Ag at an Nb site in a-NbN, site-averaged by RPBE on r2SCAN geometries (remark: not checked against measurements; a learned potential made the glass; only 1 site gave a value; sites were chosen for an easy hop of the host's atom) -> barrier to hop into a neighbouring Nb vacancy 1.08 eV, activation energy of the vacancy hop relative to Nb's own (barrier difference less binding) -0.11 eV
W on Nb's site in amorphous NbN, mean over sites by RPBE on r2SCAN geometries (remark: not checked against measurements; a learned potential made the glass; the electronic state varies in some hops; sites were chosen for an easy hop of the host's atom) -> barrier to hop into a neighbouring Nb vacancy 1.52 eV, activation energy of the vacancy hop relative to Nb's own (barrier difference less binding) 0.13 eV